Calculated properties

* CdMg₂Te₄Zn in No. 25: DFT-PBEsol atomic volume 32.0 A^3/atom
* Ta3Ag in Cmmm, at 8 GPa: PBEsol+SOC density of states within about 0.2 eV of the Fermi energy 0.775 states/eV per atom, ⟨v_F⟩ 4.088 10⁵ m/s
* BBr₄Na in No. 63: DFT-PBEsol harmonic mean of the directional hole effective masses 2.180 mₑ
* Co₆Fe₃Ni₂Pd₄ in No. 8, Cm ordering, 67% unlike pairs: DFT-PBEsol formation energy from the elements 0.09 eV atom⁻¹
* HfTa₂Te₆ in No. 12, under an applied pressure of 3 GPa: r2SCAN+D3(BJ) maximum first-shell Hf–neighbour separation r_max 2.830 angstrom, volumetric change -7.211 %
* AsHgPSr₂ in No. 36: DFT-r2SCAN calculated lowest direct band-gap energy E_dir 0.499 eV
* Ba3Ni2O5 in Cmmm: DFT-r2SCAN mass density 6.306 g/cc, mean NN distance 2.138 angstrom, lattice constant a 3.967 angstrom, cell parameter along the b axis 21.62 angstrom, unit-cell edge length c 3.742 angstrom, average distance from the Ba site to its first coordination shell 2.709 angstrom
* Ag₂Cu₇ in No. 162, under +4.5% shear between [0001] and [11̄00]: DFT (LDA) density of states within about 0.2 eV of the Fermi energy 0.269 states/eV per atom